Relaxed structures from a DFT study of a Si vacancy near the interface of Si2N2O on Si(001)

They can include metastable forms and reference structures, such as a clean host or a free molecule. Learned potentials proposed many of the starting structures, and made any amorphous part.

A periodic cell (H8N50O25Si160, charge -1, net moment 1 μB), relaxed in HSE06:
243
Lattice="11.5491 0 0 0 11.5491 0 -0.0578 0.2343 28.0609" pbc="T T T"
O 7.329 7.592 0.134
N 11.307 0.16 0.188
O 5.978 3.021 0.431
N 2.644 2.764 0.623
Si 2.581 4.525 0.599
Si 6.55 11.513 0.704
Si 1.386 0.036 0.831
Si 9.56 3.982 0.831
Si 5.855 7.643 0.914
Si 1.342 7.659 0.933
Si 9.69 0.11 0.99
Si 10.479 7.823 1.038
Si 6.009 2.025 1.798
Si 2.11 1.897 2.075
Si 5.705 5.658 2.099
Si 1.925 9.652 2.058
Si 5.975 9.675 2.103
Si 9.675 2.098 2.244
Si 9.636 5.933 2.171
Si 9.773 9.707 2.28
Si 1.972 5.888 2.363
Si 4.078 2.044 3.343
Si 3.945 9.789 3.377
Si 7.713 2.137 3.482
Si 0.146 2.16 3.457
Si 7.631 5.962 3.463
Si 11.53 5.82 3.607
Si 3.952 5.991 3.59
Si 7.8 9.676 3.578
Si 0.134 9.774 3.615
Si 3.972 0.153 4.783
Si 7.752 0.152 4.82
Si 3.928 3.965 4.793
Si 0.129 0.213 4.86
Si 7.744 4.041 4.851
Si 0.054 7.807 4.927
Si 3.92 7.917 4.888
Si 0.045 3.945 4.967
Si 7.755 7.789 4.953
Si 5.847 0.118 6.216
Si 2.049 0.166 6.206
Si 9.695 0.164 6.192
Si 2.028 3.944 6.215
Si 5.816 3.982 6.207
Si 9.637 3.962 6.259
Si 1.997 7.84 6.262
Si 5.817 7.85 6.29
Si 9.681 7.816 6.303
Si 9.647 2.046 7.616
Si 1.994 2.055 7.61
Si 5.818 2.06 7.577
Si 2.004 5.866 7.58
Si 5.794 5.877 7.611
Si 9.669 5.867 7.64
Si 1.982 9.785 7.595
Si 5.826 9.78 7.632
Si 9.674 9.79 7.604
Si 0.043 2.045 8.956
Si 7.718 2.042 8.975
Si 3.905 2.064 8.97
Si 0.075 5.838 8.954
Si 3.88 5.852 8.991
Si 7.721 5.858 8.984
Si 0.057 9.771 8.97
Si 3.891 9.774 8.989
Si 7.744 9.783 8.993
Si 0.035 0.145 10.343
Si 0.057 7.78 10.27
Si 3.871 7.8 10.296
Si 7.713 7.809 10.299
Si 3.881 0.17 10.351
Si 7.71 0.157 10.379
Si 0.043 3.935 10.374
Si 3.861 3.94 10.4
Si 7.712 3.933 10.386
Si 9.666 7.763 11.602
Si 9.658 0.137 11.707
Si 1.955 0.195 11.715
Si 9.656 3.917 11.745
Si 1.957 7.796 11.663
Si 5.777 7.763 11.659
Si 5.773 0.157 11.752
Si 1.934 3.925 11.802
Si 5.779 3.908 11.772
Si 9.654 9.68 12.931
Si 1.932 9.766 12.945
Si 9.608 5.889 13.034
Si 5.726 9.699 12.963
Si 1.948 5.905 13.094
Si 5.781 5.853 13.083
Si 5.751 2.033 13.242
Si 9.684 2.004 13.169
Si 1.917 2.021 13.256
Si 7.689 9.555 14.191
Si 3.802 9.703 14.329
Si 0.02 9.84 14.277
Si 7.701 5.797 14.45
Si 11.517 6.012 14.38
Si 7.755 1.953 14.523
Si 3.88 5.825 14.486
Si 3.814 1.993 14.702
Si -0.012 2.051 14.69
Si 7.659 11.371 15.588
Si 3.782 7.812 15.726
Si 7.598 7.763 15.725
Si -0.025 8.013 15.672
Si 0.005 4.206 15.843
Si 7.815 3.907 15.898
Si 3.801 11.437 15.91
Si 11.44 11.498 15.95
Si 3.819 4.021 16.063
Si 9.541 8.235 16.92
Si 5.848 10.678 16.898
Si 1.848 7.865 17.09
Si 5.653 8.157 17.082
Si 5.888 3.667 17.235
Si 9.349 11.117 17.172
Si 9.728 4.438 17.308
Si 1.806 4.642 17.32
Si 1.826 11.086 17.272
O 9.242 0.996 18.012
N 1.685 6.302 18.027
N 1.894 9.433 18.006
N 9.082 9.595 18.067
N 6.05 2.178 18.263
H 10.042 3.363 18.271
O 1.525 3.477 18.463
Si 9.752 6.593 18.469
O 5.332 7.244 18.456
N 1.931 0.63 18.622
N 6.284 4.673 18.646
Si 6.125 0.474 18.736
N 8.247 7.162 19.114
Si 1.723 2.186 19.415
Si 8.804 1.435 19.496
Si 6.603 3.235 19.515
Si 5.484 5.953 19.461
Si 8.287 8.857 19.504
N 11.013 7.045 19.638
N 4.842 11.175 19.618
Si 3.305 0.315 19.734
Si 1.11 6.552 19.679
Si 1.66 9.431 19.717
N 7.451 0.464 19.893
H 7.895 6.68 19.936
N 3.353 2.02 19.99
N 8.208 2.996 19.959
N 4.086 5.104 20.01
O 6.809 9.374 20.006
O 0.092 9.627 20.096
O 10.08 1.14 20.442
N 2.116 7.884 20.355
N 2.534 10.599 20.641
Si 4.089 3.389 20.684
Si 10.828 8.373 20.748
N 1.323 5.301 20.766
Si 5.486 9.987 20.805
N 0.763 2.479 20.894
O 5.68 3.088 20.859
O 6.22 6.421 20.897
N 9.219 8.807 20.958
Si 2.973 5.449 21.25
N 4.741 8.552 21.524
Si 7.431 0.331 21.612
Si 10.807 2.054 21.568
Si 8.393 3.252 21.672
O 10.003 3.478 21.758
Si 1.294 3.882 21.761
Si 3.074 8.104 21.838
N 3.01 3.856 21.879
N 5.963 11.139 22.032
H 7.668 4.438 22.106
Si 5.89 7.353 22.228
O 11.453 8.075 22.216
Si 2.384 10.746 22.317
N 8.629 10.959 22.368
N 7.991 1.766 22.483
N 3.072 6.548 22.525
Si 8.647 9.271 22.506
N 7.225 8.295 22.845
O 1.027 11.422 22.809
O 3.563 11.665 22.841
N 2.512 9.212 22.997
N 10.699 1.411 23.18
Si 5.087 0.321 23.297
Si 9.091 0.719 23.403
N 0.69 4.235 23.364
N 5.067 2.038 23.461
H 5.938 2.547 23.494
N 5.352 6.276 23.627
Si 10.993 8.008 23.773
H 7.01 8.411 23.834
Si 0.742 1.07 23.867
N 2.102 2.127 23.947
N 9.705 9.148 23.923
Si 3.714 5.933 24.03
N 10.318 6.457 23.965
O 7.714 5.571 24.231
Si 3.747 2.585 24.379
Si 11.202 5.072 24.362
N 3.367 4.294 24.475
Si 1.746 3.692 24.662
Si 2.096 9.309 24.653
N 0.796 8.14 24.838
H 1.613 10.629 24.92
N 5.412 11.395 24.889
N 8.524 11.625 24.926
Si 9.094 5.835 24.971
Si 6.325 5.867 24.98
N 9.864 4.307 25.124
H 5.323 10.439 25.2
Si 9.188 10.076 25.284
O 0.459 0.67 25.405
N 3.179 6.799 25.419
N 0.714 5.449 25.704
O 6.401 7.273 25.796
O 3.341 9.3 25.76
Si 1.487 6.939 25.853
Si 5.357 1.017 26.149
N 3.981 2.047 26.057
O 6.092 4.66 26.08
O 8.059 9.247 26.103
N 6.82 2.006 26.209
N 1.436 3.124 26.28
O 8.855 6.724 26.304
O 10.384 10.48 26.298
Si 8.222 1.016 26.404
N 9.77 1.755 26.435
Si 10.938 0.466 26.568
Si 9.752 3.443 26.58
Si 7.675 7.791 26.654
Si 3.489 7.956 26.686
Si 2.61 2.16 27.122
Si 6.757 3.511 27.107
Si 0.819 4.459 27.178
N 1.912 7.641 27.38
N 8.37 3.914 27.528
O 5.418 11.673 27.514
O 2.242 0.619 27.556
H 10.014 8.194 27.688
N 10.827 4.086 27.764
O 4.644 8.048 27.779
N 8.137 0.277 28.013

A periodic cell (H8N50O25Si160, charge -2), relaxed in HSE06:
243
Lattice="11.5491 0 0 0 11.5491 0 -0.0578 0.2343 28.0609" pbc="T T T"
N 11.301 0.13 0.143
O 7.324 7.628 0.133
O 5.967 3.015 0.418
Si 1.452 11.51 0.506
N 2.304 1.457 0.676
Si 6.555 11.519 0.721
Si 2.661 4.556 0.791
Si 9.563 3.988 0.857
Si 5.853 7.65 0.925
Si 1.327 7.789 0.913
Si 9.709 0.131 0.979
Si 10.468 7.875 1.031
Si 6.014 2.058 1.805
Si 2.202 2.603 1.964
Si 1.925 9.789 2.041
Si 5.735 5.662 2.118
Si 5.978 9.691 2.116
Si 9.648 5.973 2.172
Si 9.707 2.112 2.257
Si 1.926 6.064 2.346
Si 9.771 9.747 2.289
Si 4.082 2.23 3.317
Si 0.231 2.171 3.39
Si 3.945 9.875 3.365
Si 7.734 2.178 3.475
Si 7.646 6.036 3.472
Si 11.537 5.899 3.617
Si 3.94 6.086 3.565
Si 7.804 9.724 3.591
Si 0.139 9.83 3.608
Si 3.956 0.278 4.72
Si 7.754 0.206 4.823
Si 0.138 0.27 4.846
Si 3.968 4.082 4.815
Si 7.769 4.097 4.839
Si 0.079 3.97 4.914
Si 0.054 7.868 4.938
Si 3.932 7.996 4.876
Si 7.78 7.846 4.974
Si 2.06 0.221 6.187
Si 5.826 0.192 6.185
Si 9.705 0.214 6.185
Si 2.043 3.997 6.2
Si 9.674 4.003 6.23
Si 5.851 4.06 6.216
Si 2.011 7.894 6.254
Si 5.826 7.918 6.287
Si 9.697 7.887 6.324
Si 2.003 2.107 7.597
Si 5.825 2.12 7.566
Si 9.658 2.097 7.606
Si 2.013 5.915 7.569
Si 5.815 5.946 7.617
Si 9.691 5.909 7.624
Si 1.995 9.84 7.584
Si 5.826 9.853 7.618
Si 9.682 9.853 7.617
Si 0.053 2.086 8.948
Si 0.088 5.879 8.949
Si 3.911 2.107 8.962
Si 7.727 2.085 8.966
Si 3.89 5.892 8.982
Si 7.744 5.905 8.979
Si 0.072 9.82 8.967
Si 3.898 9.818 8.984
Si 7.743 9.838 8.988
Si 0.046 0.188 10.342
Si 3.888 0.21 10.346
Si 0.065 7.821 10.263
Si 3.876 7.837 10.287
Si 7.724 7.855 10.293
Si 7.716 0.202 10.379
Si 0.051 3.972 10.368
Si 3.868 3.978 10.394
Si 7.719 3.973 10.379
Si 5.783 7.789 11.649
Si 9.675 7.798 11.598
Si 1.964 0.226 11.715
Si 9.666 0.166 11.705
Si 9.663 3.946 11.74
Si 1.964 7.826 11.658
Si 5.778 0.187 11.75
Si 5.784 3.936 11.767
Si 1.94 3.953 11.798
Si 9.662 9.708 12.932
Si 1.937 9.792 12.944
Si 9.613 5.916 13.03
Si 5.727 9.721 12.958
Si 1.952 5.931 13.089
Si 5.785 5.878 13.078
Si 9.69 2.029 13.168
Si 5.753 2.058 13.24
Si 1.922 2.046 13.255
Si 7.691 9.564 14.182
Si 3.804 9.716 14.331
Si 0.028 9.855 14.282
Si 7.704 5.811 14.446
Si -0.027 6.026 14.379
Si 7.759 1.967 14.519
Si 3.882 5.84 14.482
Si 3.816 2.004 14.702
Si -0.006 2.064 14.69
Si 7.655 11.377 15.576
Si 3.779 7.82 15.729
Si 7.601 7.774 15.723
Si -0.018 8.023 15.676
Si 0.009 4.215 15.842
Si 7.814 3.916 15.896
Si 3.797 11.444 15.916
Si 11.443 11.507 15.958
Si 3.818 4.031 16.057
Si 9.546 8.24 16.919
Si 5.848 10.678 16.888
Si 1.849 7.859 17.103
Si 5.652 8.156 17.084
Si 5.882 3.667 17.23
Si 9.341 11.119 17.161
Si 9.729 4.442 17.302
Si 1.81 4.638 17.324
Si 1.824 11.081 17.29
O 9.21 1.007 17.981
N 1.69 6.291 18.037
N 1.895 9.425 18.023
N 9.083 9.6 18.066
N 6.034 2.173 18.256
H 10.043 3.367 18.265
O 1.539 3.466 18.463
Si 9.76 6.59 18.464
O 5.326 7.237 18.456
N 1.927 0.622 18.641
N 6.269 4.668 18.643
Si 6.118 0.466 18.727
N 8.251 7.158 19.102
Si 1.726 2.184 19.433
Si 8.787 1.438 19.473
Si 6.587 3.228 19.508
Si 5.471 5.945 19.466
Si 8.29 8.851 19.502
N 11.019 7.024 19.637
N 4.841 11.158 19.604
Si 3.306 0.301 19.742
Si 1.116 6.524 19.698
Si 1.675 9.408 19.738
N 7.447 0.453 19.878
N 8.191 2.993 19.943
H 7.888 6.674 19.917
N 3.355 2.005 20.009
N 4.081 5.09 20.026
O 6.807 9.358 20.004
O 0.109 9.599 20.129
O 10.086 1.153 20.387
N 2.128 7.855 20.364
Si 4.088 3.374 20.705
N 2.561 10.575 20.653
N 1.325 5.28 20.796
Si 10.832 8.341 20.76
Si 5.477 9.965 20.8
N 0.768 2.483 20.904
O 5.681 3.076 20.861
O 6.221 6.411 20.893
N 9.225 8.79 20.951
Si 2.974 5.431 21.275
Si 10.791 2.069 21.526
N 4.739 8.531 21.538
Si 7.425 0.312 21.598
Si 8.377 3.243 21.659
O 9.985 3.49 21.72
Si 1.302 3.863 21.817
N 3.021 3.838 21.907
Si 3.073 8.073 21.858
N 5.954 11.124 22.014
H 7.648 4.421 22.105
Si 5.892 7.328 22.238
O 11.437 8.001 22.223
Si 2.381 10.717 22.331
N 8.622 10.938 22.356
N 7.983 1.748 22.459
Si 8.655 9.247 22.504
N 3.083 6.521 22.554
N 7.233 8.269 22.845
O 1.027 11.434 22.752
O 3.563 11.595 22.918
N 2.465 9.174 22.991
N 10.675 1.413 23.113
Si 5.101 0.279 23.311
Si 9.091 0.707 23.383
N 0.707 4.212 23.416
N 5.043 1.995 23.459
H 5.901 2.523 23.498
N 5.363 6.235 23.627
Si 0.709 1.076 23.806
Si 11.005 7.952 23.793
H 7.043 8.362 23.842
N 9.723 9.115 23.91
N 2.063 2.116 23.978
N 10.349 6.411 24.04
Si 3.729 5.88 24.062
O 7.737 5.565 24.238
Si 3.712 2.523 24.384
Si 11.226 5.021 24.438
N 3.383 4.24 24.523
Si 2.067 9.251 24.659
Si 1.742 3.694 24.796
N 0.817 8.027 24.848
H 1.499 10.543 24.894
N 5.508 11.341 24.877
N 8.545 11.61 24.912
Si 6.338 5.837 24.983
Si 9.104 5.799 25.013
N 9.867 4.274 25.167
H 5.492 10.376 25.168
O 0.3 0.622 25.277
Si 9.182 10.047 25.266
N 3.212 6.74 25.458
O 3.348 9.257 25.712
N 0.828 5.282 25.769
O 6.392 7.238 25.806
Si 1.523 6.842 25.896
N 3.947 1.881 26.03
O 8.026 9.219 26.046
Si 5.379 0.95 26.144
O 6.108 4.625 26.065
N 6.81 1.981 26.207
O 8.844 6.702 26.335
O 10.357 10.421 26.308
Si 8.214 0.997 26.403
N 9.752 1.733 26.443
N 1.463 2.972 26.378
Si 10.901 0.422 26.532
Si 9.756 3.411 26.621
Si 7.663 7.778 26.656
Si 3.495 7.947 26.688
Si 2.514 1.726 27
O 2.048 11.658 27.03
Si 6.762 3.49 27.111
Si 0.905 4.29 27.371
N 1.916 7.645 27.382
N 8.369 3.897 27.549
O 5.437 11.627 27.52
H 9.96 8.25 27.695
N 10.829 4.041 27.796
O 4.648 8.075 27.781
N 8.138 0.272 28.018

A periodic cell (H8N50O25Si160, charge -2), relaxed in HSE06:
243
Lattice="11.5491 0 0 0 11.5491 0 -0.0578 0.2343 28.0609" pbc="T T T"
O 7.326 7.587 0.134
N 11.31 0.156 0.196
O 5.985 3.006 0.423
Si 2.816 4.579 0.462
N 2.661 2.758 0.606
Si 6.55 11.513 0.711
Si 1.398 0.031 0.837
Si 9.571 3.991 0.835
Si 1.346 7.613 0.935
Si 5.849 7.615 0.917
Si 9.695 0.112 0.998
Si 10.485 7.814 1.045
Si 6.005 2.032 1.803
Si 2.116 1.921 2.04
Si 1.923 9.627 2.044
Si 5.717 5.62 2.101
Si 5.975 9.66 2.102
Si 9.679 2.103 2.247
Si 9.632 5.935 2.188
Si 1.95 5.777 2.268
Si 9.777 9.703 2.283
Si 4.067 2.053 3.339
Si 0.159 2.173 3.446
Si 3.94 9.782 3.37
Si 7.713 2.148 3.48
Si 3.911 5.974 3.543
Si 7.623 5.987 3.472
Si 0.005 5.834 3.588
Si 7.802 9.679 3.579
Si 0.142 9.774 3.614
Si 0.134 0.222 4.848
Si 3.97 0.154 4.77
Si 7.754 0.161 4.815
Si 3.929 3.974 4.788
Si 7.745 4.057 4.848
Si 0.054 7.807 4.925
Si 3.919 7.893 4.859
Si 0.046 3.962 4.954
Si 7.768 7.8 4.967
Si 5.845 0.121 6.208
Si 2.051 0.168 6.2
Si 9.701 0.171 6.186
Si 2.028 3.946 6.207
Si 5.816 3.986 6.201
Si 2.004 7.84 6.25
Si 9.642 3.971 6.252
Si 5.812 7.849 6.277
Si 9.692 7.833 6.311
Si 1.995 2.059 7.604
Si 5.819 2.063 7.571
Si 9.649 2.054 7.61
Si 2.006 5.869 7.572
Si 5.796 5.881 7.605
Si 9.672 5.874 7.637
Si 1.986 9.785 7.587
Si 5.824 9.781 7.622
Si 9.68 9.803 7.609
Si 0.045 2.048 8.952
Si 7.72 2.045 8.97
Si 3.905 2.068 8.966
Si 0.078 5.842 8.95
Si 3.881 5.856 8.985
Si 7.723 5.863 8.979
Si 0.064 9.778 8.97
Si 3.893 9.779 8.985
Si 7.743 9.789 8.987
Si 0.04 0.151 10.343
Si 3.883 0.174 10.348
Si 0.059 7.784 10.268
Si 3.872 7.804 10.292
Si 7.715 7.814 10.295
Si 7.71 0.161 10.376
Si 0.045 3.939 10.371
Si 3.863 3.945 10.396
Si 7.713 3.937 10.381
Si 9.667 7.768 11.6
Si 9.659 0.139 11.704
Si 1.958 0.201 11.716
Si 9.657 3.921 11.742
Si 1.96 7.8 11.661
Si 5.778 7.768 11.656
Si 5.774 0.163 11.751
Si 1.936 3.928 11.8
Si 5.78 3.912 11.769
Si 9.656 9.684 12.93
Si 1.934 9.77 12.946
Si 9.609 5.893 13.033
Si 5.727 9.703 12.962
Si 1.949 5.909 13.092
Si 5.782 5.857 13.08
Si 5.752 2.038 13.241
Si 9.686 2.007 13.167
Si 1.919 2.026 13.257
Si 7.691 9.56 14.19
Si 3.803 9.707 14.331
Si 0.022 9.843 14.279
Si 7.702 5.801 14.448
Si 11.518 6.015 14.38
Si 7.758 1.957 14.522
Si 3.881 5.829 14.486
Si 3.816 1.997 14.704
Si -0.01 2.054 14.689
Si 7.66 11.375 15.589
Si 3.782 7.815 15.727
Si 7.599 7.767 15.725
Si -0.024 8.015 15.675
Si 0.007 4.209 15.844
Si 7.816 3.91 15.897
Si 3.802 11.44 15.913
Si 11.442 11.5 15.952
Si 3.82 4.025 16.065
Si 9.541 8.238 16.922
Si 5.85 10.682 16.9
Si 1.848 7.867 17.094
Si 5.653 8.159 17.083
Si 5.89 3.669 17.237
Si 9.35 11.119 17.174
Si 9.729 4.442 17.308
Si 1.807 4.644 17.323
Si 1.827 11.088 17.278
O 9.243 0.997 18.015
N 1.685 6.303 18.03
N 1.894 9.435 18.01
N 9.082 9.598 18.068
N 6.052 2.179 18.263
H 10.042 3.366 18.269
O 1.528 3.475 18.461
Si 9.754 6.596 18.472
O 5.333 7.243 18.454
N 1.93 0.631 18.627
N 6.289 4.675 18.646
Si 6.124 0.475 18.742
N 8.248 7.165 19.114
Si 1.723 2.189 19.423
Si 8.806 1.435 19.502
Si 6.607 3.235 19.515
Si 5.485 5.953 19.463
Si 8.287 8.86 19.508
N 11.013 7.043 19.64
N 4.841 11.175 19.62
Si 3.304 0.314 19.741
Si 1.112 6.55 19.687
Si 1.66 9.432 19.723
N 7.451 0.465 19.896
H 7.893 6.683 19.934
N 3.356 2.02 19.992
N 8.21 2.996 19.959
N 4.089 5.101 20.008
O 6.808 9.377 20.006
O 0.09 9.625 20.097
O 10.085 1.142 20.443
N 2.116 7.885 20.356
N 2.531 10.6 20.647
Si 4.093 3.387 20.69
N 1.328 5.295 20.767
Si 10.827 8.371 20.753
Si 5.486 9.989 20.812
N 0.766 2.482 20.897
O 5.685 3.087 20.857
O 6.222 6.425 20.895
N 9.219 8.808 20.96
Si 2.976 5.447 21.251
N 4.742 8.553 21.524
Si 7.43 0.333 21.618
Si 10.81 2.057 21.573
Si 8.393 3.251 21.675
O 10.002 3.48 21.754
Si 1.3 3.878 21.778
Si 3.075 8.105 21.842
N 3.017 3.856 21.882
N 5.961 11.145 22.034
H 7.667 4.439 22.103
Si 5.89 7.352 22.233
O 11.449 8.069 22.218
Si 2.379 10.747 22.328
N 8.631 10.96 22.369
N 7.992 1.766 22.484
N 3.08 6.548 22.52
Si 8.649 9.272 22.513
N 7.225 8.297 22.845
O 1.029 11.435 22.812
O 3.562 11.667 22.841
N 2.509 9.21 22.999
N 10.697 1.415 23.182
Si 5.084 0.331 23.302
Si 9.094 0.72 23.41
N 0.688 4.235 23.363
N 5.052 2.047 23.455
H 5.924 2.552 23.523
N 5.357 6.273 23.622
Si 10.994 8.001 23.78
H 7.02 8.399 23.838
Si 0.744 1.083 23.877
N 9.709 9.148 23.924
N 2.088 2.149 23.955
Si 3.718 5.933 24.034
N 10.318 6.453 23.973
O 7.72 5.577 24.223
Si 3.73 2.59 24.386
Si 11.204 5.067 24.367
N 3.366 4.301 24.481
Si 1.732 3.727 24.71
Si 2.096 9.295 24.663
N 0.797 8.123 24.836
H 1.597 10.612 24.915
N 5.421 11.402 24.887
N 8.527 11.624 24.928
Si 9.096 5.827 24.977
Si 6.331 5.866 24.979
N 9.866 4.303 25.128
H 5.341 10.444 25.196
Si 9.192 10.076 25.29
O 0.456 0.656 25.403
N 3.184 6.819 25.401
N 0.754 5.407 25.684
O 6.406 7.274 25.788
O 3.343 9.304 25.764
Si 1.496 6.918 25.852
N 3.979 2.04 26.053
O 6.109 4.658 26.072
O 8.061 9.243 26.102
Si 5.36 1.022 26.152
N 6.827 2.007 26.203
N 1.424 3.108 26.302
O 8.853 6.718 26.307
O 10.386 10.478 26.304
Si 8.228 1.019 26.41
N 9.779 1.753 26.435
Si 10.946 0.464 26.579
Si 9.773 3.443 26.591
Si 7.675 7.788 26.657
Si 3.486 7.955 26.692
Si 2.609 2.149 27.135
Si 6.769 3.51 27.107
Si 0.872 4.462 27.252
N 1.902 7.654 27.364
O 2.24 0.598 27.548
N 8.381 3.911 27.529
O 5.427 11.674 27.514
H 10.003 8.196 27.7
N 10.838 4.091 27.771
O 4.65 8.062 27.774
N 8.14 0.281 28.018

A periodic cell (H8N50O25Si160, charge -1, net moment 1 μB), relaxed in HSE06:
243
Lattice="11.5491 0 0 0 11.5491 0 -0.0578 0.2343 28.0609" pbc="T T T"
N 11.31 0.123 0.142
O 7.32 7.639 0.118
O 6.023 3.113 0.495
Si 1.46 11.514 0.499
N 2.31 1.463 0.67
Si 6.567 11.529 0.704
Si 2.657 4.558 0.839
Si 9.596 3.983 0.863
Si 1.324 7.81 0.898
Si 5.846 7.759 0.86
Si 9.72 0.13 0.974
Si 10.466 7.888 1.018
Si 6.032 2.051 1.809
Si 2.208 2.58 1.98
Si 1.922 9.796 2.04
Si 5.976 9.733 2.135
Si 5.658 5.902 2.226
Si 9.66 5.974 2.152
Si 9.723 2.104 2.257
Si 1.884 6.086 2.347
Si 9.775 9.748 2.287
Si 4.088 2.205 3.322
Si 0.236 2.16 3.4
Si 3.932 9.872 3.372
Si 7.753 2.143 3.48
Si 7.682 5.981 3.479
Si 11.513 5.894 3.633
Si 3.831 6.078 3.64
Si 7.812 9.709 3.59
Si 0.138 9.826 3.611
Si 3.958 0.266 4.737
Si 7.756 0.181 4.836
Si 3.958 4.046 4.833
Si 0.14 0.26 4.854
Si 0.073 3.959 4.918
Si 7.761 4.049 4.854
Si 0.046 7.867 4.942
Si 3.92 8.015 4.909
Si 7.757 7.826 4.965
Si 2.057 0.213 6.197
Si 5.827 0.179 6.196
Si 9.708 0.202 6.192
Si 2.03 3.985 6.212
Si 5.844 4.049 6.229
Si 9.673 3.988 6.239
Si 1.992 7.89 6.272
Si 5.82 7.905 6.3
Si 9.683 7.865 6.319
Si 1.997 2.096 7.608
Si 5.82 2.107 7.576
Si 9.652 2.083 7.614
Si 2.009 5.905 7.577
Si 5.811 5.934 7.628
Si 9.684 5.896 7.629
Si 1.988 9.836 7.596
Si 5.824 9.843 7.628
Si 9.669 9.837 7.614
Si 0.047 2.076 8.956
Si 3.906 2.098 8.969
Si 7.722 2.078 8.973
Si 0.082 5.868 8.953
Si 3.884 5.883 8.99
Si 7.741 5.897 8.987
Si 0.06 9.806 8.969
Si 3.893 9.808 8.991
Si 7.74 9.83 8.996
Si 0.036 0.176 10.344
Si 0.061 7.81 10.267
Si 3.873 7.829 10.294
Si 7.721 7.847 10.298
Si 3.883 0.201 10.351
Si 7.71 0.195 10.384
Si 0.046 3.964 10.373
Si 3.864 3.97 10.4
Si 7.716 3.966 10.386
Si 9.672 7.791 11.602
Si 1.956 0.217 11.714
Si 9.66 0.16 11.71
Si 9.66 3.94 11.745
Si 1.96 7.818 11.662
Si 5.78 7.783 11.654
Si 5.773 0.181 11.755
Si 1.936 3.946 11.801
Si 5.781 3.93 11.771
Si 9.659 9.702 12.934
Si 1.933 9.785 12.945
Si 9.61 5.911 13.034
Si 5.724 9.716 12.96
Si 1.949 5.925 13.092
Si 5.783 5.873 13.082
Si 9.687 2.025 13.171
Si 5.75 2.053 13.243
Si 1.917 2.039 13.255
Si 7.688 9.561 14.183
Si 3.801 9.713 14.331
Si 0.025 9.852 14.283
Si 7.703 5.807 14.448
Si -0.029 6.024 14.381
Si 7.756 1.964 14.521
Si 3.88 5.837 14.483
Si 3.812 2.001 14.701
Si -0.009 2.062 14.691
Si 7.654 11.376 15.576
Si 3.778 7.818 15.728
Si 7.598 7.771 15.724
Si -0.02 8.021 15.677
Si 0.008 4.213 15.843
Si 7.813 3.914 15.896
Si 3.796 11.443 15.914
Si 11.442 11.506 15.956
Si 3.816 4.028 16.056
Si 9.543 8.24 16.918
Si 5.846 10.678 16.887
Si 1.848 7.862 17.102
Si 5.65 8.157 17.082
Si 5.881 3.668 17.228
Si 9.341 11.12 17.159
Si 9.728 4.442 17.303
Si 1.809 4.64 17.323
Si 1.823 11.083 17.287
O 9.213 1.009 17.978
N 1.69 6.293 18.035
N 1.895 9.428 18.02
N 9.083 9.601 18.062
N 6.036 2.176 18.255
H 10.045 3.366 18.265
O 1.537 3.471 18.463
Si 9.758 6.592 18.464
O 5.325 7.243 18.456
N 1.929 0.627 18.636
N 6.269 4.672 18.64
Si 6.123 0.47 18.723
N 8.251 7.161 19.103
Si 1.727 2.188 19.429
Si 8.79 1.443 19.469
Si 6.588 3.233 19.507
Si 5.471 5.949 19.462
Si 8.29 8.855 19.498
N 11.02 7.031 19.633
N 4.845 11.164 19.599
Si 3.31 0.308 19.733
Si 1.116 6.53 19.694
Si 1.679 9.414 19.736
N 7.451 0.457 19.876
N 8.193 2.998 19.94
H 7.889 6.677 19.919
N 3.356 2.011 20.006
N 4.08 5.095 20.021
O 6.807 9.361 20.003
O 0.114 9.607 20.133
O 10.086 1.159 20.387
N 2.13 7.859 20.36
N 2.569 10.583 20.649
Si 4.089 3.381 20.698
N 1.326 5.288 20.796
Si 10.832 8.348 20.754
Si 5.478 9.972 20.795
N 0.771 2.489 20.903
O 5.681 3.082 20.861
O 6.218 6.414 20.892
N 9.226 8.801 20.947
Si 2.976 5.437 21.271
Si 10.793 2.076 21.522
N 4.739 8.54 21.541
Si 7.426 0.32 21.595
Si 8.38 3.252 21.653
O 9.989 3.498 21.72
Si 1.305 3.871 21.809
N 3.024 3.845 21.906
Si 3.072 8.079 21.852
N 5.955 11.13 22.01
H 7.651 4.431 22.099
Si 5.893 7.335 22.233
O 11.431 7.999 22.22
Si 2.385 10.726 22.324
N 8.619 10.946 22.363
N 7.984 1.758 22.457
Si 8.654 9.255 22.497
N 3.088 6.528 22.551
O 1.034 11.451 22.743
N 7.235 8.273 22.843
O 3.568 11.581 22.946
N 2.447 9.179 22.978
N 10.678 1.423 23.113
Si 5.11 0.28 23.31
Si 9.092 0.721 23.378
H 5.901 2.538 23.437
N 0.716 4.219 23.417
N 5.052 1.996 23.461
N 5.369 6.238 23.63
Si 0.714 1.087 23.799
Si 10.997 7.953 23.785
H 7.04 8.373 23.837
N 9.721 9.121 23.908
N 2.075 2.121 23.977
N 10.349 6.41 24.039
Si 3.734 5.888 24.054
O 7.738 5.548 24.253
Si 3.725 2.531 24.377
Si 11.234 5.026 24.438
N 3.394 4.249 24.526
Si 2.041 9.264 24.637
Si 1.755 3.694 24.781
N 0.808 8.029 24.843
H 1.453 10.545 24.879
N 5.537 11.356 24.878
N 8.555 11.631 24.918
Si 6.34 5.842 24.988
Si 9.109 5.796 25.015
N 9.882 4.277 25.178
H 5.55 10.391 25.169
O 0.309 0.65 25.28
Si 9.189 10.061 25.257
N 3.213 6.753 25.453
O 3.324 9.284 25.688
N 0.833 5.293 25.776
O 6.399 7.252 25.799
Si 1.523 6.853 25.886
N 3.958 1.888 26.031
O 8.033 9.237 26.048
Si 5.388 0.96 26.143
O 6.118 4.651 26.104
N 6.814 2 26.257
O 8.85 6.709 26.334
O 10.368 10.428 26.3
Si 8.224 1.009 26.409
N 1.484 2.981 26.372
Si 10.909 0.426 26.527
N 9.761 1.741 26.467
Si 9.781 3.419 26.631
Si 7.674 7.79 26.637
Si 3.482 7.979 26.655
Si 2.523 1.726 26.989
O 2.058 11.659 27.026
Si 6.784 3.518 27.141
Si 0.932 4.298 27.353
N 1.921 7.655 27.378
O 5.441 11.625 27.517
N 8.398 3.913 27.564
O 4.644 8.139 27.743
H 9.95 8.258 27.686
N 10.864 4.043 27.809
N 8.147 0.266 28.02
